Relaxed structures from a DFT study of the etch step (*O)SiF3 + HF(g) + NH3(g) → *OH + NH3(g) + SiF4(g) (HF breaking the last Si-O back bond, with NH3 as the proton's relay; once the site has reacted with 2 HF) on amorphous SiO2 with 1.4 free OH per nm²

They can include metastable forms, forms that only their symmetry keeps from distorting, and reference structures, such as a clean host or a free molecule. Many lattices were held, and may come from another functional. Learned potentials proposed many of the starting structures, and made any amorphous part.

A slab (4 F, 13 H, 1 N, 57 O and 29 Si atoms), relaxed in r2SCAN+rVV10 with the first 34 atoms held:
104
Lattice="12.0481 0 0 -0.1842 12.0409 0 0 0 25" pbc="T T F"
H 6.495 8.504 6
H 1.397 2.37 6.221
H 5.891 4.253 6.189
H 11.44 11.547 6.235
O 0.269 11.591 6.618
O 0.771 2.226 6.933
O 8.161 3.645 7.092
H 10.633 4.226 7.212
Si 6.606 3.958 7.436
Si 6.571 8.685 7.449
Si 0.771 0.764 7.654
O 7.192 10.182 7.744
H 2.94 4.14 7.884
Si 9.444 3.98 8.027
O 5.941 2.668 8.148
O 7.549 7.546 8.092
O 5.076 8.57 8.086
O 2.237 0.405 8.21
O 6.488 5.182 8.481
O 9.145 0.083 8.704
O 11.695 0.874 8.784
O 9.067 5.368 8.81
O 3.884 10.753 8.875
O 9.703 2.679 8.951
Si 7.654 6.183 8.968
Si 7.948 10.878 9.001
Si 3.326 0.06 9.347
Si 10.2 1.178 9.301
Si 4.285 9.267 9.312
O 8.806 9.659 9.647
O 2.968 8.441 9.835
O 6.863 11.426 10.101
O 5.329 9.28 10.562
O 2.308 11.819 10.685
Si 3.033 4.287 9.375
O 4.465 1.142 9.636
Si 5.36 2.463 9.622
O 3.071 5.879 9.565
O 4.413 3.7 10.028
O 1.813 3.632 10.229
O 6.686 2.344 10.536
O 7.321 6.414 10.533
Si 2.87 7.049 10.635
O 10.353 1.057 10.884
Si 9.123 9.441 11.266
O 1.454 6.915 11.367
O 9.073 3.194 11.613
O 11.735 3.185 11.682
O 4.142 7.084 11.668
O 10.564 10.017 11.697
Si 7.055 11.527 11.701
Si 7.663 2.45 11.786
Si 1.29 3.355 11.753
O 8.987 7.901 11.77
Si 10.428 2.304 11.935
Si 5.046 8.422 11.93
Si 7.663 6.978 12.011
Si 1.966 0.295 12.147
O 7.979 10.277 12.075
O 8.112 0.854 12.183
O 1.955 1.936 12.244
O 6.457 7.951 12.525
O 0.297 11.783 12.488
O 5.728 11.775 12.592
O 1.585 4.678 12.69
Si 0.935 6.213 12.75
O 11.386 6.019 12.779
O 4.227 9.372 12.919
O 6.817 3.001 13.008
Si 11.233 10.71 13.024
O 7.727 5.783 13.11
H 10.813 6.666 13.209
O 2.83 11.708 13.229
O 10.313 1.642 13.371
H 4.893 5.67 13.42
O -0.006 9.543 13.817
O 1.422 7.246 13.92
Si 3.552 10.44 13.919
O 10.012 11.349 13.917
Si 9.112 0.588 13.954
Si 5.981 11.99 14.241
O 5.287 5.851 14.279
O 7.563 11.636 14.397
Si 6.885 5.585 14.527
Si 7.074 2.624 14.584
F 9.45 7.488 14.7
Si 1.099 8.689 14.661
O 5.921 1.462 14.822
O 8.484 1.88 14.842
O 2.496 9.56 14.767
O 4.815 10.997 14.846
O 7.031 4.1 15.233
H 4.45 7.77 15.544
O 7.326 6.72 15.568
H 5.294 9.193 15.796
H 6.096 7.674 15.922
N 5.188 8.217 16.089
Si 8.829 7.427 16.204
O 0.672 8.443 16.177
H 11.782 8.306 16.42
F 10.182 8.194 16.801
F 7.901 8.62 16.788
F 9.122 6.108 17.053
H 4.948 8.193 17.076

A slab (4 F, 13 H, 1 N, 57 O and 29 Si atoms), relaxed in r2SCAN+rVV10 with the first 34 atoms held:
104
Lattice="12.0481 0 0 -0.1842 12.0409 0 0 0 25" pbc="T T F"
H 6.495 8.504 6
H 1.397 2.37 6.221
H 5.891 4.253 6.189
H 11.44 11.547 6.235
O 0.269 11.591 6.618
O 0.771 2.226 6.933
O 8.161 3.645 7.092
H 10.633 4.226 7.212
Si 6.606 3.958 7.436
Si 6.571 8.685 7.449
Si 0.771 0.764 7.654
O 7.192 10.182 7.744
H 2.94 4.14 7.884
Si 9.444 3.98 8.027
O 5.941 2.668 8.148
O 7.549 7.546 8.092
O 5.076 8.57 8.086
O 2.237 0.405 8.21
O 6.488 5.182 8.481
O 9.145 0.083 8.704
O 11.695 0.874 8.784
O 9.067 5.368 8.81
O 3.884 10.753 8.875
O 9.703 2.679 8.951
Si 7.654 6.183 8.968
Si 7.948 10.878 9.001
Si 3.326 0.06 9.347
Si 10.2 1.178 9.301
Si 4.285 9.267 9.312
O 8.806 9.659 9.647
O 2.968 8.441 9.835
O 6.863 11.426 10.101
O 5.329 9.28 10.562
O 2.308 11.819 10.685
Si 3.044 4.285 9.375
O 4.465 1.139 9.632
Si 5.364 2.456 9.622
O 3.096 5.878 9.558
O 4.42 3.694 10.029
O 1.819 3.647 10.235
O 6.691 2.316 10.529
O 7.33 6.413 10.539
Si 2.886 7.046 10.626
O 10.341 1.049 10.885
O 1.464 6.918 11.342
Si 9.115 9.435 11.262
O 9.062 3.19 11.597
O 11.723 3.176 11.649
Si 1.275 3.351 11.747
O 4.147 7.087 11.671
O 10.563 10.004 11.675
Si 7.048 11.517 11.704
Si 7.656 2.443 11.786
O 8.999 7.887 11.77
Si 10.417 2.304 11.927
Si 5.038 8.439 11.938
Si 7.655 6.974 12.028
Si 1.963 0.292 12.148
O 7.972 10.263 12.07
O 8.113 0.844 12.199
O 1.938 1.934 12.241
H 10.764 6.796 12.486
O 6.444 7.949 12.524
O 0.292 11.772 12.474
O 11.339 6.035 12.636
O 5.725 11.758 12.594
O 1.526 4.675 12.698
Si 0.893 6.207 12.692
O 4.186 9.378 12.903
O 6.808 2.994 12.998
Si 11.211 10.721 13
O 7.746 5.823 13.161
H 4.869 5.874 13.165
O 2.811 11.705 13.236
O 10.299 1.667 13.373
O -0.073 9.538 13.822
Si 9.082 0.606 13.931
O 1.332 7.228 13.894
Si 3.534 10.433 13.933
O 9.985 11.372 13.862
O 5.182 5.437 13.964
Si 5.96 11.972 14.253
O 7.551 11.626 14.412
Si 6.726 5.543 14.463
F 8.84 8.716 14.499
Si 7.038 2.625 14.579
Si 1.061 8.681 14.62
O 2.431 9.565 14.745
O 5.9 1.451 14.814
O 8.456 1.885 14.832
O 4.781 11.003 14.848
O 6.986 4.094 15.234
O 6.99 6.725 15.518
H 6.156 7.15 15.921
H 3.944 7.588 16.044
Si 8.881 8.895 16.051
O 0.627 8.425 16.155
H 11.925 7.857 16.351
H 4.868 8.886 16.414
F 9.795 10.115 16.41
N 4.797 7.878 16.513
F 9.579 7.643 16.69
F 7.481 9.185 16.677
H 4.669 7.687 17.501

A slab (4 F, 13 H, 1 N, 57 O and 29 Si atoms), relaxed in r2SCAN+rVV10 with the first 34 atoms held:
104
Lattice="12.0481 0 0 -0.1842 12.0409 0 0 0 25" pbc="T T F"
H 6.495 8.504 6
H 1.397 2.37 6.221
H 5.891 4.253 6.189
H 11.44 11.547 6.235
O 0.269 11.591 6.618
O 0.771 2.226 6.933
O 8.161 3.645 7.092
H 10.633 4.226 7.212
Si 6.606 3.958 7.436
Si 6.571 8.685 7.449
Si 0.771 0.764 7.654
O 7.192 10.182 7.744
H 2.94 4.14 7.884
Si 9.444 3.98 8.027
O 5.941 2.668 8.148
O 7.549 7.546 8.092
O 5.076 8.57 8.086
O 2.237 0.405 8.21
O 6.488 5.182 8.481
O 9.145 0.083 8.704
O 11.695 0.874 8.784
O 9.067 5.368 8.81
O 3.884 10.753 8.875
O 9.703 2.679 8.951
Si 7.654 6.183 8.968
Si 7.948 10.878 9.001
Si 3.326 0.06 9.347
Si 10.2 1.178 9.301
Si 4.285 9.267 9.312
O 8.806 9.659 9.647
O 2.968 8.441 9.835
O 6.863 11.426 10.101
O 5.329 9.28 10.562
O 2.308 11.819 10.685
Si 3.044 4.285 9.374
O 4.465 1.138 9.633
Si 5.364 2.456 9.622
O 3.101 5.878 9.558
O 4.419 3.693 10.029
O 1.818 3.648 10.233
O 6.691 2.315 10.529
O 7.329 6.413 10.539
Si 2.886 7.045 10.625
O 10.341 1.047 10.885
O 1.462 6.915 11.338
Si 9.115 9.435 11.263
O 9.061 3.189 11.597
O 11.721 3.177 11.649
Si 1.273 3.351 11.745
O 4.143 7.088 11.674
O 10.562 10.002 11.68
Si 7.048 11.518 11.704
Si 7.655 2.443 11.786
O 8.997 7.887 11.772
Si 10.416 2.304 11.927
Si 5.036 8.44 11.938
Si 7.653 6.974 12.028
Si 1.963 0.292 12.148
O 7.971 10.265 12.07
O 8.113 0.844 12.198
O 1.934 1.934 12.239
H 10.766 6.798 12.504
O 6.441 7.948 12.524
O 0.295 11.766 12.479
O 11.341 6.035 12.64
O 5.726 11.76 12.595
O 1.526 4.675 12.695
Si 0.894 6.207 12.691
O 4.186 9.381 12.901
O 6.805 2.991 12.998
Si 11.211 10.718 13.005
O 7.743 5.823 13.162
H 4.862 5.879 13.168
O 2.815 11.711 13.236
O 10.301 1.664 13.371
O -0.079 9.534 13.833
Si 9.082 0.606 13.932
O 1.338 7.231 13.888
Si 3.535 10.437 13.931
O 9.986 11.371 13.868
O 5.178 5.432 13.961
Si 5.961 11.973 14.253
O 7.551 11.628 14.412
Si 6.721 5.541 14.462
F 8.76 8.734 14.498
Si 7.038 2.624 14.579
Si 1.065 8.68 14.621
O 2.431 9.571 14.742
O 5.899 1.451 14.814
O 8.457 1.887 14.83
O 4.782 11.003 14.849
O 6.984 4.093 15.233
O 6.983 6.72 15.52
H 6.151 7.158 15.915
H 3.937 7.6 16.131
Si 8.878 8.839 16.051
O 0.643 8.414 16.156
H 4.88 8.92 16.339
H 11.926 7.866 16.35
F 9.805 10.049 16.413
N 4.82 7.921 16.513
F 9.618 7.568 16.601
F 7.514 9.103 16.764
H 4.767 7.804 17.52

A slab (4 F, 13 H, 1 N, 57 O and 29 Si atoms), relaxed in r2SCAN+rVV10 with the first 34 atoms held:
104
Lattice="12.0481 0 0 -0.1842 12.0409 0 0 0 25" pbc="T T F"
H 6.495 8.504 6
H 1.397 2.37 6.221
H 5.891 4.253 6.189
H 11.44 11.547 6.235
O 0.269 11.591 6.618
O 0.771 2.226 6.933
O 8.161 3.645 7.092
H 10.633 4.226 7.212
Si 6.606 3.958 7.436
Si 6.571 8.685 7.449
Si 0.771 0.764 7.654
O 7.192 10.182 7.744
H 2.94 4.14 7.884
Si 9.444 3.98 8.027
O 5.941 2.668 8.148
O 7.549 7.546 8.092
O 5.076 8.57 8.086
O 2.237 0.405 8.21
O 6.488 5.182 8.481
O 9.145 0.083 8.704
O 11.695 0.874 8.784
O 9.067 5.368 8.81
O 3.884 10.753 8.875
O 9.703 2.679 8.951
Si 7.654 6.183 8.968
Si 7.948 10.878 9.001
Si 3.326 0.06 9.347
Si 10.2 1.178 9.301
Si 4.285 9.267 9.312
O 8.806 9.659 9.647
O 2.968 8.441 9.835
O 6.863 11.426 10.101
O 5.329 9.28 10.562
O 2.308 11.819 10.685
Si 3.041 4.291 9.374
O 4.466 1.14 9.633
Si 5.36 2.461 9.622
O 3.089 5.883 9.553
O 4.416 3.698 10.026
O 1.82 3.65 10.241
O 6.679 2.337 10.545
O 7.341 6.394 10.548
Si 2.894 7.048 10.629
O 10.347 1.044 10.883
O 1.463 6.912 11.338
Si 9.11 9.445 11.263
O 9.074 3.193 11.595
O 11.725 3.177 11.652
O 4.142 7.096 11.668
O 10.556 10.016 11.681
Si 7.045 11.529 11.703
Si 7.664 2.453 11.786
Si 1.279 3.346 11.751
O 8.999 7.895 11.769
Si 10.423 2.298 11.922
Si 5.031 8.434 11.943
Si 7.65 6.985 12.024
O 7.972 10.277 12.073
Si 1.973 0.282 12.156
O 8.117 0.856 12.189
O 1.935 1.928 12.246
H 10.789 6.806 12.431
O 6.453 7.961 12.521
O 0.3 11.757 12.49
O 5.724 11.795 12.587
O 1.524 4.667 12.713
O 11.348 6.054 12.664
Si 0.908 6.205 12.692
O 4.191 9.412 12.877
O 6.853 3.026 13.019
Si 11.213 10.713 13.01
O 7.801 5.861 13.194
O 2.819 11.707 13.242
O 10.31 1.646 13.362
O -0.093 9.506 13.822
Si 9.097 0.589 13.936
O 1.364 7.22 13.9
Si 3.558 10.433 13.944
O 10.003 11.356 13.909
Si 5.961 11.994 14.247
O 7.552 11.644 14.39
O 5.438 5.934 14.506
Si 7.097 2.617 14.587
Si 6.997 5.587 14.623
Si 1.076 8.685 14.595
F 8.694 8.681 14.572
H 5.212 6.874 14.726
O 2.418 9.587 14.731
O 5.934 1.481 14.822
O 4.775 11.062 14.848
O 8.505 1.872 14.857
O 7.094 4.081 15.262
F 4.902 8.233 15.447
O 7.751 6.533 15.727
Si 8.494 7.917 15.926
H 4.134 7.756 16.079
O 0.652 8.407 16.142
H 3.115 6.168 16.244
H 11.8 8.105 16.311
F 9.949 7.656 16.504
N 3.247 7.037 16.756
H 2.338 7.496 16.838
F 7.773 8.841 16.958
H 3.59 6.807 17.682

A slab (4 F, 13 H, 1 N, 57 O and 29 Si atoms), relaxed in r2SCAN+rVV10 with the first 34 atoms held:
104
Lattice="12.0481 0 0 -0.1842 12.0409 0 0 0 25" pbc="T T F"
H 6.495 8.504 6
H 1.397 2.37 6.221
H 5.891 4.253 6.189
H 11.44 11.547 6.235
O 0.269 11.591 6.618
O 0.771 2.226 6.933
O 8.161 3.645 7.092
H 10.633 4.226 7.212
Si 6.606 3.958 7.436
Si 6.571 8.685 7.449
Si 0.771 0.764 7.654
O 7.192 10.182 7.744
H 2.94 4.14 7.884
Si 9.444 3.98 8.027
O 5.941 2.668 8.148
O 7.549 7.546 8.092
O 5.076 8.57 8.086
O 2.237 0.405 8.21
O 6.488 5.182 8.481
O 9.145 0.083 8.704
O 11.695 0.874 8.784
O 9.067 5.368 8.81
O 3.884 10.753 8.875
O 9.703 2.679 8.951
Si 7.654 6.183 8.968
Si 7.948 10.878 9.001
Si 3.326 0.06 9.347
Si 10.2 1.178 9.301
Si 4.285 9.267 9.312
O 8.806 9.659 9.647
O 2.968 8.441 9.835
O 6.863 11.426 10.101
O 5.329 9.28 10.562
O 2.308 11.819 10.685
Si 3.038 4.291 9.374
O 4.465 1.14 9.634
Si 5.358 2.462 9.621
O 3.083 5.883 9.554
O 4.414 3.698 10.024
O 1.816 3.649 10.237
O 6.677 2.334 10.545
O 7.343 6.394 10.548
Si 2.894 7.048 10.63
O 10.344 1.044 10.883
O 1.466 6.92 11.346
Si 9.114 9.442 11.263
O 9.068 3.192 11.596
O 11.721 3.179 11.65
Si 1.274 3.353 11.748
O 4.147 7.093 11.662
O 10.559 10.011 11.688
Si 7.045 11.526 11.703
Si 7.659 2.452 11.787
O 9.003 7.893 11.772
Si 10.42 2.3 11.922
Si 5.037 8.427 11.94
Si 7.654 6.982 12.025
Si 1.968 0.29 12.15
O 7.977 10.278 12.073
O 8.113 0.854 12.192
O 1.929 1.933 12.243
H 10.784 6.805 12.441
O 6.461 7.966 12.517
O 0.301 11.758 12.493
O 5.724 11.787 12.592
O 1.521 4.671 12.707
O 11.345 6.048 12.652
Si 0.903 6.208 12.695
O 4.201 9.406 12.88
O 6.844 3.019 13.021
Si 11.215 10.712 13.016
O 7.798 5.858 13.194
O 2.826 11.72 13.232
O 10.308 1.647 13.362
O -0.086 9.518 13.838
Si 9.096 0.589 13.935
O 1.341 7.229 13.902
Si 3.561 10.444 13.921
O 10.004 11.357 13.911
Si 5.964 11.995 14.249
O 7.552 11.64 14.395
O 5.424 5.915 14.468
Si 7.096 2.619 14.589
Si 6.98 5.59 14.619
Si 1.087 8.688 14.602
F 8.639 8.71 14.588
O 2.43 9.602 14.725
O 5.935 1.477 14.831
H 5.123 6.777 14.839
O 8.502 1.869 14.856
O 4.769 11.063 14.852
O 7.104 4.083 15.259
F 4.991 8.211 15.54
O 7.726 6.538 15.727
Si 8.468 7.92 15.932
O 0.703 8.455 16.168
H 11.894 8.061 16.365
H 4.343 8.469 16.366
F 9.932 7.666 16.486
F 7.759 8.828 16.992
H 2.555 8.662 17.175
N 3.531 8.881 17.374
H 3.612 9.891 17.432
H 3.781 8.492 18.277

A slab (4 F, 13 H, 1 N, 57 O and 29 Si atoms), relaxed in r2SCAN+rVV10 with the first 34 atoms held:
104
Lattice="12.0481 0 0 -0.1842 12.0409 0 0 0 25" pbc="T T F"
H 6.495 8.504 6
H 1.397 2.37 6.221
H 5.891 4.253 6.189
H 11.44 11.547 6.235
O 0.269 11.591 6.618
O 0.771 2.226 6.933
O 8.161 3.645 7.092
H 10.633 4.226 7.212
Si 6.606 3.958 7.436
Si 6.571 8.685 7.449
Si 0.771 0.764 7.654
O 7.192 10.182 7.744
H 2.94 4.14 7.884
Si 9.444 3.98 8.027
O 5.941 2.668 8.148
O 7.549 7.546 8.092
O 5.076 8.57 8.086
O 2.237 0.405 8.21
O 6.488 5.182 8.481
O 9.145 0.083 8.704
O 11.695 0.874 8.784
O 9.067 5.368 8.81
O 3.884 10.753 8.875
O 9.703 2.679 8.951
Si 7.654 6.183 8.968
Si 7.948 10.878 9.001
Si 3.326 0.06 9.347
Si 10.2 1.178 9.301
Si 4.285 9.267 9.312
O 8.806 9.659 9.647
O 2.968 8.441 9.835
O 6.863 11.426 10.101
O 5.329 9.28 10.562
O 2.308 11.819 10.685
Si 3.04 4.291 9.374
O 4.466 1.14 9.633
Si 5.359 2.461 9.622
O 3.088 5.882 9.555
O 4.415 3.697 10.025
O 1.819 3.649 10.24
O 6.679 2.338 10.545
O 7.341 6.394 10.548
Si 2.893 7.049 10.63
O 10.347 1.043 10.883
O 1.46 6.913 11.338
Si 9.111 9.445 11.263
O 9.074 3.193 11.595
O 11.725 3.176 11.654
O 4.14 7.097 11.669
O 10.556 10.018 11.681
Si 7.045 11.529 11.703
Si 7.664 2.453 11.786
Si 1.279 3.346 11.75
O 9 7.896 11.769
Si 10.423 2.297 11.923
Si 5.03 8.434 11.943
Si 7.651 6.985 12.024
O 7.973 10.277 12.073
Si 1.973 0.283 12.155
O 8.116 0.856 12.189
O 1.936 1.929 12.246
H 10.787 6.804 12.438
O 6.453 7.96 12.521
O 0.3 11.759 12.491
O 5.725 11.794 12.588
O 1.524 4.668 12.711
O 11.348 6.051 12.667
Si 0.907 6.205 12.691
O 4.192 9.414 12.877
O 6.853 3.026 13.02
Si 11.213 10.714 13.01
O 7.803 5.862 13.194
O 2.82 11.709 13.242
O 10.31 1.645 13.363
O -0.092 9.507 13.821
Si 9.097 0.588 13.937
O 1.365 7.22 13.899
Si 3.559 10.435 13.944
O 10.004 11.355 13.91
Si 5.962 11.995 14.247
O 7.552 11.644 14.391
O 5.444 5.938 14.51
Si 7.098 2.617 14.587
Si 7.002 5.589 14.624
Si 1.078 8.686 14.593
F 8.706 8.681 14.575
H 5.218 6.879 14.726
O 2.419 9.588 14.73
O 5.935 1.481 14.823
O 4.775 11.063 14.848
O 8.504 1.871 14.857
O 7.096 4.082 15.262
F 4.906 8.239 15.452
O 7.761 6.532 15.728
Si 8.51 7.912 15.927
H 4.138 7.759 16.079
O 0.656 8.406 16.141
H 3.124 6.165 16.241
H 11.807 8.092 16.306
F 9.967 7.646 16.497
N 3.249 7.034 16.752
H 2.337 7.49 16.829
F 7.797 8.834 16.968
H 3.587 6.806 17.68

A slab (4 F, 13 H, 1 N, 57 O and 29 Si atoms), relaxed in r2SCAN+rVV10 with the first 34 atoms held:
104
Lattice="12.0481 0 0 -0.1842 12.0409 0 0 0 25" pbc="T T F"
H 6.495 8.504 6
H 1.397 2.37 6.221
H 5.891 4.253 6.189
H 11.44 11.547 6.235
O 0.269 11.591 6.618
O 0.771 2.226 6.933
O 8.161 3.645 7.092
H 10.633 4.226 7.212
Si 6.606 3.958 7.436
Si 6.571 8.685 7.449
Si 0.771 0.764 7.654
O 7.192 10.182 7.744
H 2.94 4.14 7.884
Si 9.444 3.98 8.027
O 5.941 2.668 8.148
O 7.549 7.546 8.092
O 5.076 8.57 8.086
O 2.237 0.405 8.21
O 6.488 5.182 8.481
O 9.145 0.083 8.704
O 11.695 0.874 8.784
O 9.067 5.368 8.81
O 3.884 10.753 8.875
O 9.703 2.679 8.951
Si 7.654 6.183 8.968
Si 7.948 10.878 9.001
Si 3.326 0.06 9.347
Si 10.2 1.178 9.301
Si 4.285 9.267 9.312
O 8.806 9.659 9.647
O 2.968 8.441 9.835
O 6.863 11.426 10.101
O 5.329 9.28 10.562
O 2.308 11.819 10.685
Si 3.051 4.292 9.374
O 4.469 1.138 9.635
Si 5.367 2.456 9.623
O 3.106 5.883 9.567
O 4.422 3.692 10.03
O 1.823 3.649 10.231
O 6.7 2.332 10.529
O 7.327 6.401 10.537
Si 2.877 7.05 10.635
O 10.355 1.052 10.884
O 1.444 6.881 11.336
Si 9.112 9.444 11.269
O 9.081 3.202 11.614
O 11.743 3.189 11.679
Si 1.306 3.345 11.747
O 4.112 7.109 11.702
O 10.557 10.022 11.679
Si 7.05 11.531 11.704
Si 7.665 2.458 11.785
O 8.981 7.901 11.757
Si 10.437 2.302 11.917
Si 5.028 8.451 11.945
Si 7.654 6.986 12.015
O 7.971 10.282 12.075
Si 1.966 0.283 12.152
O 8.134 0.863 12.19
O 1.958 1.931 12.242
O 6.424 7.923 12.517
O 0.278 11.802 12.462
O 5.733 11.804 12.591
O 1.576 4.656 12.713
O 11.38 5.937 12.739
Si 0.938 6.192 12.721
O 4.208 9.414 12.906
O 6.817 3.015 12.998
H 10.823 6.681 13.027
Si 11.221 10.724 13.002
O 7.771 5.817 13.139
O 2.799 11.698 13.247
O 10.323 1.693 13.381
H 4.954 6.152 13.522
O -0.025 9.566 13.802
Si 9.088 0.603 13.921
O 1.348 7.239 13.894
O 10.004 11.391 13.873
Si 3.54 10.436 13.961
H 10.642 4.728 14.098
O 5.309 5.688 14.285
Si 5.961 11.994 14.255
O 7.557 11.693 14.399
Si 7.042 2.639 14.577
Si 6.898 5.599 14.557
F 10.106 7.366 14.553
Si 1.068 8.691 14.641
F 8.247 8.735 14.705
O 5.915 1.48 14.827
O 8.499 1.941 14.819
O 2.448 9.557 14.761
O 4.78 11.049 14.848
H 9.772 3.498 14.896
N 10.436 4.281 15.007
O 7.077 4.1 15.246
H 11.307 3.903 15.375
O 7.518 6.628 15.604
H 10.078 5.028 15.667
Si 8.884 7.562 15.657
O 0.6 8.437 16.156
H 11.763 8.112 16.346
F 9.697 6.29 16.525
F 9.189 8.543 16.877

A slab (10 H, 57 O and 28 Si atoms), relaxed in r2SCAN+rVV10 with the first 34 atoms held:
95
Lattice="12.0481 0 0 -0.1842 12.0409 0 0 0 25" pbc="T T F"
H 6.495 8.504 6
H 1.397 2.37 6.221
H 5.891 4.253 6.189
H 11.44 11.547 6.235
O 0.269 11.591 6.618
O 0.771 2.226 6.933
O 8.161 3.645 7.092
H 10.633 4.226 7.212
Si 6.606 3.958 7.436
Si 6.571 8.685 7.449
Si 0.771 0.764 7.654
O 7.192 10.182 7.744
H 2.94 4.14 7.884
Si 9.444 3.98 8.027
O 5.941 2.668 8.148
O 7.549 7.546 8.092
O 5.076 8.57 8.086
O 2.237 0.405 8.21
O 6.488 5.182 8.481
O 9.145 0.083 8.704
O 11.695 0.874 8.784
O 9.067 5.368 8.81
O 3.884 10.753 8.875
O 9.703 2.679 8.951
Si 7.654 6.183 8.968
Si 7.948 10.878 9.001
Si 3.326 0.06 9.347
Si 10.2 1.178 9.301
Si 4.285 9.267 9.312
O 8.806 9.659 9.647
O 2.968 8.441 9.835
O 6.863 11.426 10.101
O 5.329 9.28 10.562
O 2.308 11.819 10.685
Si 3.037 4.286 9.374
O 4.466 1.139 9.632
Si 5.36 2.46 9.622
O 3.091 5.879 9.558
O 4.413 3.696 10.027
O 1.811 3.647 10.232
O 6.683 2.336 10.536
O 7.338 6.423 10.539
Si 2.883 7.046 10.626
O 10.344 1.047 10.884
O 1.462 6.916 11.345
Si 9.113 9.448 11.266
O 9.068 3.191 11.594
O 11.726 3.17 11.667
Si 1.279 3.347 11.749
O 4.144 7.086 11.671
O 10.556 10.021 11.686
Si 7.043 11.525 11.703
Si 7.661 2.445 11.785
O 8.994 7.906 11.803
Si 10.417 2.298 11.931
Si 5.028 8.444 11.939
Si 7.649 6.987 12.025
O 7.965 10.269 12.072
Si 1.964 0.29 12.15
O 8.109 0.849 12.184
O 1.948 1.934 12.238
O 6.434 7.948 12.526
O 0.284 11.788 12.478
H 10.778 6.793 12.557
O 5.715 11.767 12.584
O 1.54 4.671 12.698
O 11.353 6.024 12.655
Si 0.907 6.202 12.701
O 4.176 9.386 12.894
O 6.835 3 13.011
Si 11.214 10.728 13.014
O 7.742 5.834 13.16
H 4.842 5.877 13.162
O 2.805 11.702 13.24
O 10.287 1.656 13.374
O -0.057 9.545 13.815
Si 9.081 0.594 13.95
O 5.183 5.373 13.91
O 1.363 7.222 13.897
Si 3.531 10.43 13.942
O 9.992 11.362 13.901
Si 5.951 11.969 14.244
Si 6.713 5.498 14.424
O 7.543 11.635 14.388
Si 7.042 2.607 14.589
Si 1.06 8.675 14.612
O 2.428 9.562 14.746
O 5.897 1.448 14.812
O 4.778 11.008 14.843
O 8.462 1.877 14.858
O 6.965 4.081 15.246
O 6.995 6.706 15.465
O 0.462 8.414 16.089
H 6.601 6.645 16.338
H 0.826 7.694 16.606

A slab (10 H, 57 O and 28 Si atoms), relaxed in r2SCAN+rVV10 with the first 34 atoms held:
95
Lattice="12.0481 0 0 -0.1842 12.0409 0 0 0 25" pbc="T T F"
H 6.495 8.504 6
H 1.397 2.37 6.221
H 5.891 4.253 6.189
H 11.44 11.547 6.235
O 0.269 11.591 6.618
O 0.771 2.226 6.933
O 8.161 3.645 7.092
H 10.633 4.226 7.212
Si 6.606 3.958 7.436
Si 6.571 8.685 7.449
Si 0.771 0.764 7.654
O 7.192 10.182 7.744
H 2.94 4.14 7.884
Si 9.444 3.98 8.027
O 5.941 2.668 8.148
O 7.549 7.546 8.092
O 5.076 8.57 8.086
O 2.237 0.405 8.21
O 6.488 5.182 8.481
O 9.145 0.083 8.704
O 11.695 0.874 8.784
O 9.067 5.368 8.81
O 3.884 10.753 8.875
O 9.703 2.679 8.951
Si 7.654 6.183 8.968
Si 7.948 10.878 9.001
Si 3.326 0.06 9.347
Si 10.2 1.178 9.301
Si 4.285 9.267 9.312
O 8.806 9.659 9.647
O 2.968 8.441 9.835
O 6.863 11.426 10.101
O 5.329 9.28 10.562
O 2.308 11.819 10.685
Si 3.041 4.29 9.373
O 3.097 5.882 9.549
O 4.467 1.139 9.634
Si 5.36 2.459 9.621
O 4.415 3.694 10.029
O 1.817 3.652 10.236
O 6.685 2.336 10.536
O 7.354 6.405 10.546
Si 2.898 7.046 10.626
O 10.342 1.047 10.884
O 1.47 6.907 11.336
Si 9.12 9.451 11.263
O 9.072 3.194 11.605
O 11.732 3.168 11.663
Si 1.285 3.347 11.749
O 4.153 7.087 11.662
O 10.564 10.03 11.67
Si 7.046 11.527 11.702
Si 7.661 2.454 11.784
O 9.011 7.907 11.795
Si 10.424 2.297 11.929
Si 5.038 8.429 11.944
Si 7.659 6.992 12.024
O 7.982 10.284 12.074
Si 1.971 0.29 12.152
O 8.109 0.858 12.191
O 1.957 1.936 12.243
H 10.78 6.776 12.461
O 6.47 7.98 12.505
O 0.29 11.793 12.481
O 11.352 6.018 12.632
O 5.722 11.778 12.587
O 1.543 4.668 12.708
Si 0.906 6.203 12.689
O 4.2 9.384 12.906
O 6.826 3.026 13.004
Si 11.223 10.725 13.003
O 7.777 5.849 13.173
O 2.814 11.699 13.237
O 10.306 1.647 13.37
O -0.05 9.531 13.789
Si 9.09 0.591 13.936
O 1.339 7.221 13.893
Si 3.543 10.427 13.942
O 9.996 11.353 13.895
Si 5.957 11.982 14.245
H 4.778 5.461 14.288
O 7.549 11.646 14.396
O 5.457 6.098 14.519
Si 7.065 2.62 14.575
Si 7.007 5.622 14.622
Si 1.075 8.679 14.612
O 2.433 9.569 14.749
O 5.911 1.471 14.806
O 8.48 1.888 14.838
O 4.779 11.031 14.846
O 7.004 4.087 15.245
O 7.829 6.586 15.63
O 0.592 8.434 16.135
H 11.871 7.877 16.277
H 7.552 6.608 16.548
